DFT results

Y<sub>2</sub>O<sub>3</sub>(111) (bixbyite, clean surface), surface Y atom (bonded to 5 O, and to 2 O of the adsorbate; 1.1 Å below the adsorbate-free surface's top heavy atom) beside reacted acetylacetone (enol) (split into C5H7O2 (on Y) and H (on O)), adsorbate coverage of 0.52 per nm² | PBEsol ΔSCF on r2SCAN+rVV10 geometries (remark: its lab check passed, but had no case like this; other products may be lower; less sure for a transition metal in a compound) | yttrium 3d5/2 core-electron binding energy shift (ΔCEBE) from the same level in the substrate 0.31 eV